Crystal	Space group	Method	Remark	Result
Ca4MgZnIn2	R-3m	r²SCAN	-	elastic constant C11 76.0 GPa; elastic constant C12 21.9 GPa; elastic constant C13 8.7 GPa; elastic constant C33 89.3 GPa; elastic constant C44 20.5 GPa; elastic constant C14 -12.9 GPa
NaSn2IBr4	C2/m	HSE06	-	calculated minimum direct band gap 2.93 eV; calculated band gap including spin-orbit coupling 2.74 eV; calculated Eg^dir (with SOC) 2.76 eV
Ta5W5Mo2	C2/m	r²SCAN	-	shortest W–Mo distance 2.73 Å; shortest Ta–Mo distance 2.74 Å; shortest Ta–W distance 2.75 Å
AgGaAl	P3m1	r²SCAN	-	unscreened plasma energy of the conduction electrons 7.71 eV; smallest eigenvalue of the unscreened plasma frequency tensor 5.70 eV; lowest volume plasmon energy Ep 12.38 eV; −ε′/ε″ (633 nm) 0.77; solar absorptance αs (opaque) 21 %; daylight transmittance of a 10 nm film 13 %
C20H14O10Zn	P-1	r²SCAN+rVV10	-	electric field gradient Vzz at Zn 5.21 ×10²¹ V/m²; ηQ(Zn) 0.41; size of the Zn NMR quadrupolar coupling CQ 15.4 MHz; highest NQR transition frequency for Zn 4.47 MHz
LiEuW2O8	P2/c	r²SCAN	-	shortest W–O distance 1.77 Å; shortest Li–O distance 2.03 Å; shortest Eu–O distance 2.28 Å
LaNiCu	P-6m2	r²SCAN	-	size of the Ni NMR quadrupolar coupling CQ 14.6 MHz; highest NQR transition frequency for Ni 7.30 MHz; electric field gradient Vzz at Cu 5.52 ×10²¹ V/m²; ηQ(Cu) 0.00; size of the Cu NMR quadrupolar coupling CQ 29.4 MHz; highest NQR transition frequency for Cu 14.7 MHz
IrZn	P-6m2	r²SCAN	-	interband contribution to ε2 at 0.5 eV 13; interband contribution to ε2 at 0.75 eV 19; interband contribution to ε2 at 1 eV 22; interband contribution to ε2 at 1.25 eV 18; interband contribution to ε2 at 1.5 eV 17; interband contribution to ε2 at 2 eV 15
Cs2HgGaI3	Immm	r²SCAN+rVV10	-	size of the Ga NMR quadrupolar coupling CQ 82.9 MHz; highest NQR transition frequency for Ga 41.6 MHz
ZrNiGe2	P4/nmm	r²SCAN	metallic, and in good metals electrons carry most of the heat	electronic thermal conductivity κe at 300 K estimated using the Wiedemann-Franz law 26 W m-1 K-1; Pugh's ratio B/G 1.63; longitudinal sound velocity 5.63 km s⁻¹; transverse elastic wave velocity vt 3.27 km s⁻¹; mean sound velocity vm 3.63 km s⁻¹; Debye temperature TD 427 K; minimum phonon thermal conductivity 1.1 W m-1 K-1
RbPbCuF6	Imma	r²SCAN	-	average electron effective mass 5.10 m0
Cr3PdN	P-4m2	r²SCAN	metallic, and in good metals electrons carry most of the heat	Pugh's ratio B/G 1.84; longitudinal sound velocity 5.91 km s⁻¹; transverse elastic wave velocity vt 3.32 km s⁻¹; mean sound velocity vm 3.69 km s⁻¹; Debye temperature TD 473 K; minimum phonon thermal conductivity 1.3 W m-1 K-1